{"compound": "trigonal CaScPt2Zn2", "space_group": "P-3m1, No. 164", "method": "DFT-r2SCAN", "zz component of the Ca electric-field-gradient tensor in its principal axis system [×10²¹ V/m²]": -2.08, "η of the EFG at Ca": 0.00, "Ca quadrupolar coupling constant C_Q (absolute value) [MHz]": 2.05, "highest zero-field quadrupole resonance frequency of the Ca nuclei [MHz]": 0.440, "zz component of the Zn electric-field-gradient tensor in its principal axis system [×10²¹ V/m²]": 7.99, "η of the EFG at Zn": 0.00}
{"compound": "monoclinic C2H7FeO8P", "space_group": "P21/c, No. 14", "method": "r2SCAN+U+rVV10", "zz component of the Fe electric-field-gradient tensor in its principal axis system [×10²¹ V/m²]": 20.4, "η of the EFG at Fe": 0.19, "zz component of the P electric-field-gradient tensor in its principal axis system [×10²¹ V/m²]": 3.01, "η of the EFG at P": 0.86}
{"compound": "CsOsIrP2", "space_group": "I-4m2", "method": "DFT-r2SCAN", "zz component of the Cs electric-field-gradient tensor in its principal axis system [×10²¹ V/m²]": -9.66, "η of the EFG at Cs": 0.00, "Cs quadrupolar coupling constant C_Q (absolute value) [MHz]": 0.801, "highest zero-field quadrupole resonance frequency of the Cs nuclei [MHz]": 0.172, "zz component of the P electric-field-gradient tensor in its principal axis system [×10²¹ V/m²]": -4.18, "η of the EFG at P": 0.76}
{"compound": "orthorhombic Pt2NiGe", "space_group": "Fmmm, No. 69", "method": "DFT-r2SCAN", "zz component of the Ni electric-field-gradient tensor in its principal axis system [×10²¹ V/m²]": -4.59, "η of the EFG at Ni": 0.58, "Ni quadrupolar coupling constant C_Q (absolute value) [MHz]": 18.0, "highest zero-field quadrupole resonance frequency of the Ni nuclei [MHz]": 9.47, "zz component of the Ge electric-field-gradient tensor in its principal axis system [×10²¹ V/m²]": -4.31, "η of the EFG at Ge": 0.94}
{"compound": "hexagonal Ag5Se", "space_group": "P-62m, No. 189", "method": "DFT-r2SCAN", "zz component of the Se electric-field-gradient tensor in its principal axis system [×10²¹ V/m²]": -6.58, "η of the EFG at Se": 0.00}
{"compound": "cubic Sr2Pt2O7", "space_group": "Fd-3m, No. 227", "method": "DFT-r2SCAN", "zz component of the Sr electric-field-gradient tensor in its principal axis system [×10²¹ V/m²]": -13.7, "η of the EFG at Sr": 0.10, "Sr quadrupolar coupling constant C_Q (absolute value) [MHz]": 101, "highest zero-field quadrupole resonance frequency of the Sr nuclei [MHz]": 16.9}
{"compound": "Sc10Bi3Te3", "space_group": "P-62m", "method": "DFT-r2SCAN", "zz component of the Bi electric-field-gradient tensor in its principal axis system [×10²¹ V/m²]": 11.4, "η of the EFG at Bi": 0.23, "Bi quadrupolar coupling constant C_Q (absolute value) [MHz]": 116, "highest zero-field quadrupole resonance frequency of the Bi nuclei [MHz]": 19.3, "zz component of the Te electric-field-gradient tensor in its principal axis system [×10²¹ V/m²]": 1.35, "η of the EFG at Te": 0.68}
{"compound": "monoclinic RhV3S8", "space_group": "C2, No. 5", "method": "r2SCAN+rVV10", "zz component of the Rh electric-field-gradient tensor in its principal axis system [×10²¹ V/m²]": -2.59, "η of the EFG at Rh": 0.86}
{"compound": "3R-AgNiO2", "method": "r2SCAN+U", "zz component of the Ag electric-field-gradient tensor in its principal axis system [×10²¹ V/m²]": -17.0, "η of the EFG at Ag": 0.00, "zz component of the Ni electric-field-gradient tensor in its principal axis system [×10²¹ V/m²]": 0.06, "η of the EFG at Ni": 0.00, "Ni quadrupolar coupling constant C_Q (absolute value) [MHz]": 0.231, "highest zero-field quadrupole resonance frequency of the Ni nuclei [MHz]": 0.115}
{"compound": "orthorhombic Th2TiN4", "space_group": "Cmce, No. 64", "method": "DFT-r2SCAN", "zz component of the Th electric-field-gradient tensor in its principal axis system [×10²¹ V/m²]": -36.4, "η of the EFG at Th": 0.12, "Th quadrupolar coupling constant C_Q (absolute value) [MHz]": 2741, "highest zero-field quadrupole resonance frequency of the Th nuclei [MHz]": 820, "zz component of the Ti electric-field-gradient tensor in its principal axis system [×10²¹ V/m²]": 8.46, "η of the EFG at Ti": 0.09}
{"compound": "ScRh2Al", "space_group": "P4/mmm", "method": "DFT-r2SCAN", "zz component of the Al electric-field-gradient tensor in its principal axis system [×10²¹ V/m²]": 0.96, "η of the EFG at Al": 0.00, "Al quadrupolar coupling constant C_Q (absolute value) [MHz]": 3.39, "highest zero-field quadrupole resonance frequency of the Al nuclei [MHz]": 1.02}
{"compound": "tetragonal LaZnSnH", "space_group": "P4/nmm, No. 129", "method": "DFT-r2SCAN", "zz component of the La electric-field-gradient tensor in its principal axis system [×10²¹ V/m²]": 4.88, "η of the EFG at La": 0.00, "La quadrupolar coupling constant C_Q (absolute value) [MHz]": 24.3, "highest zero-field quadrupole resonance frequency of the La nuclei [MHz]": 5.21, "zz component of the Zn electric-field-gradient tensor in its principal axis system [×10²¹ V/m²]": -2.73, "η of the EFG at Zn": 0.00}
{"compound": "monoclinic Fe4RhPd5", "space_group": "C2/m, No. 12", "method": "DFT-r2SCAN", "zz component of the Rh electric-field-gradient tensor in its principal axis system [×10²¹ V/m²]": -0.92, "η of the EFG at Rh": 0.74}
{"compound": "FrNiBr3", "space_group": "P63/mmc", "method": "r2SCAN+U+rVV10", "zz component of the Fr electric-field-gradient tensor in its principal axis system [×10²¹ V/m²]": 9.32, "η of the EFG at Fr": 0.00, "zz component of the Ni electric-field-gradient tensor in its principal axis system [×10²¹ V/m²]": 0.25, "η of the EFG at Ni": 0.02, "Ni quadrupolar coupling constant C_Q (absolute value) [MHz]": 0.970, "highest zero-field quadrupole resonance frequency of the Ni nuclei [MHz]": 0.485}
{"compound": "orthorhombic La3AlGe2", "space_group": "Pnma, No. 62", "method": "DFT-r2SCAN", "zz component of the Al electric-field-gradient tensor in its principal axis system [×10²¹ V/m²]": -1.44, "η of the EFG at Al": 0.11, "Al quadrupolar coupling constant C_Q (absolute value) [MHz]": 5.11, "highest zero-field quadrupole resonance frequency of the Al nuclei [MHz]": 1.53}
{"compound": "triclinic K2NbSi6O15", "space_group": "P-1, No. 2", "method": "DFT-r2SCAN", "zz component of the K electric-field-gradient tensor in its principal axis system [×10²¹ V/m²]": 1.39, "η of the EFG at K": 0.34, "K quadrupolar coupling constant C_Q (absolute value) [MHz]": 2.03, "highest zero-field quadrupole resonance frequency of the K nuclei [MHz]": 1.03, "zz component of the Nb electric-field-gradient tensor in its principal axis system [×10²¹ V/m²]": 7.59, "η of the EFG at Nb": 0.41}